Computed values

1. SrLaAgTe3 in P21/m: PBEsol isotropic shear modulus μ (Hill approximation) 19.27 GPa, Hill Young's modulus E_H 49.38 GPa, highest Gamma-point phonon wavenumber of the calculated cell 143.3 cm-1, ν_VRH 0.281, polycrystalline longitudinal sound velocity 3.209 km/s, polycrystalline shear wave velocity 1.771 km/s
2. tetragonal ZrWO₄ in I4₁/amd: PET-OMAD-S (machine-learned potential) isotropic shear modulus μ (Hill approximation) 129.1 GPa, Hill Young's modulus E_H 338.0 GPa, elastic tensor component C11 535.0 GPa, elastic tensor component C12 165.7 GPa, elastic tensor component C13 178.6 GPa, elastic tensor component C33 537.7 GPa
3. monoclinic Ni₄Fe₄CoPd₅ in Pm: EAM (force field) isotropic shear modulus μ (Hill approximation) 51.18 GPa, Hill Young's modulus E_H 138.6 GPa, highest Gamma-point phonon wavenumber of the calculated cell 278.2 cm-1, enthalpy of mixing ΔH_mix from the R3m end members Ni₂Fe₂Co₃ and Ni₂Fe₂Pd₃ 6.525 meV per atom, ν_VRH 0.354, polycrystalline longitudinal sound velocity 4.804 km/s
4. orthorhombic Fe₈Pt₄NiPd in Amm2: SevenNet-l3i5 (machine-learned potential) isotropic shear modulus μ (Hill approximation) 91.88 GPa, Hill Young's modulus E_H 244.0 GPa, highest Gamma-point phonon wavenumber of the calculated cell 400.3 cm-1, enthalpy of mixing ΔH_mix from the I4mm end members Fe₄Pt₂Ni and Fe₄Pt₂Pd 13.11 meV per atom, ν_VRH 0.328, polycrystalline longitudinal sound velocity 5.128 km/s
5. triclinic MoW₅Fe₂S₈ in P1: MACE-MPA-0 (machine-learned potential) isotropic shear modulus μ (Hill approximation) 43.39 GPa, Hill Young's modulus E_H 113.0 GPa, highest Gamma-point phonon wavenumber of the calculated cell 373.4 cm-1, enthalpy of mixing ΔH_mix from the P1̄ end members Mo₃FeS₄ and W₃FeS₄ -0.827 meV per atom, ν_VRH 0.301, polycrystalline longitudinal sound velocity 4.220 km/s
6. monoclinic Cu₂Pd₈Pt in C2/m: EAM (force field) isotropic shear modulus μ (Hill approximation) 53.37 GPa, Hill Young's modulus E_H 145.7 GPa, highest Gamma-point phonon wavenumber of the calculated cell 212.2 cm-1, ν_VRH 0.365, polycrystalline longitudinal sound velocity 4.496 km/s, polycrystalline shear wave velocity 2.073 km/s
7. AlIn2GaN4 in I-4: r2SCAN isotropic shear modulus μ (Hill approximation) 83.67 GPa, Hill Young's modulus E_H 215.6 GPa, enthalpy of mixing ΔH_mix from the I4̄2m end members In₃GaN₄ and Al₃GaN₄ 6.893 meV per atom, ν_VRH 0.288, empirical Vickers hardness estimate 12.63 GPa, polycrystalline longitudinal sound velocity 6.801 km/s
8. monoclinic Sr₅SnS₆ in C2/m: PET-MAD-S 1.6 (machine-learned potential) isotropic shear modulus μ (Hill approximation) 34.21 GPa, Hill Young's modulus E_H 84.57 GPa, highest Gamma-point phonon wavenumber of the calculated cell 250.7 cm-1, ν_VRH 0.236, polycrystalline longitudinal sound velocity 5.094 km/s, polycrystalline shear wave velocity 2.994 km/s
9. Ga4Al2P3As3 in P-4m2: PBEsol isotropic shear modulus μ (Hill approximation) 45.88 GPa, Hill Young's modulus E_H 115.0 GPa, elastic tensor component C11 147.9 GPa, elastic tensor component C12 29.03 GPa
10. monoclinic Y₅TaNbO₁₂ in C2: MACE-MPA-0 (machine-learned potential) isotropic shear modulus μ (Hill approximation) 60.37 GPa, Hill Young's modulus E_H 159.0 GPa, highest Gamma-point phonon wavenumber of the calculated cell 674.3 cm-1, enthalpy of mixing ΔH_mix from the C2/m end members Y₅Nb₂O₁₂ and Y₅Ta₂O₁₂ -7.057 meV per atom, ν_VRH 0.317, polycrystalline longitudinal sound velocity 6.232 km/s
11. K2MnH6 in Fm-3m: PBEsol isotropic shear modulus μ (Hill approximation) 9.04 GPa, Hill Young's modulus E_H 22.89 GPa, elastic tensor component C11 28.25 GPa, elastic tensor component C12 10.35 GPa, elastic tensor component C44 9.10 GPa, largest local spin magnetic moment μ_spin 3.054 Bohr magnetons
12. tetragonal FeAlO₄ in I4₁md: PBEsol (remark: not the ground state) isotropic shear modulus μ (Hill approximation) 109.0 GPa, Hill Young's modulus E_H 281.6 GPa, elastic tensor component C11 462.6 GPa, elastic tensor component C12 40.71 GPa, elastic tensor component C13 140.1 GPa, elastic tensor component C33 470.0 GPa
13. GaAl3SbPAs2 in Amm2: LC-ωPBE isotropic shear modulus μ (Hill approximation) 49.41 GPa, Hill Young's modulus E_H 124.5 GPa, highest Gamma-point phonon wavenumber of the calculated cell 426.2 cm-1, enthalpy of mixing ΔH_mix from the Amm2 end members GaAl₃P₂As₂ and GaAl₃Sb₂As₂ 11.63 meV per atom, ν_VRH 0.260, empirical Vickers hardness estimate 7.461 GPa
14. tetragonal GaB₄As₄Sb in I4̄: PET-OMAD-S (machine-learned potential) isotropic shear modulus μ (Hill approximation) 80.73 GPa, Hill Young's modulus E_H 194.8 GPa, elastic tensor component C11 204.6 GPa, elastic tensor component C12 55.29 GPa, elastic tensor component C13 70.60 GPa, elastic tensor component C33 194.2 GPa
15. tetragonal Rh₂ZnPdBi₈ in I4/mmm: r2SCAN isotropic shear modulus μ (Hill approximation) 22.81 GPa, Hill Young's modulus E_H 62.32 GPa, ν_VRH 0.366, polycrystalline longitudinal sound velocity 3.153 km/s, polycrystalline shear wave velocity 1.448 km/s, Θ_D (elastic) 163.8 K
16. monoclinic WAlSe₄ in C2/m: PET-OMat-S+D3(BJ) (machine-learned potential) isotropic shear modulus μ (Hill approximation) 36.41 GPa, Hill Young's modulus E_H 92.33 GPa, ν_VRH 0.268, polycrystalline longitudinal sound velocity 4.034 km/s, polycrystalline shear wave velocity 2.271 km/s, Θ_D (elastic) 274.2 K